Compound	Symmetry	Method	Remark	Magnetization M [Bohr magnetons per atom]
BaTi2Se4	P2/m	PBEsol	the magnetic order is undecided	0.07
CuAsTe2	P63mc	PBE	-	0.00
SrPdGe2	Cmcm	r2SCAN	-	0.00
MnGeTe2	Pm	r2SCAN+rVV10	-	0.00